Computed values

Sr16AgZr7O32 [P-1]
functional: r2SCAN0
calculated bandgap: 1.9 eV

BaMgCdTe3 [Cmcm], (001)-oriented surface
functional: r²SCAN
specific surface energy: 0.3 J m-2

FeNiSi4 [P4/mmm], (112)-oriented surface, no spin
functional: r²SCAN
specific surface energy: 1.8 J m-2

Sr8PtBi5 [I-4], (121)-oriented surface
functional: r2SCAN+rVV10
specific surface energy: 0.6 J m-2

orthorhombic Ni2Ge
functional: r²SCAN
average volume per atom: 12 Å³ per atom

VWO5 [P2_12_12_1]
functional: r2SCAN+U
E_compound − E_competing phases: 44 meV atom⁻¹

Ba3PbBi4O12 [R-3]
functional: HSE
calculated bandgap: 0.7 eV

Na14LiCuSi16O16N16 [P1]
functional: r²SCAN
STH binding energy: 2.03 eV
energy of the self-trapped hole level above the valence band maximum: 3.35 eV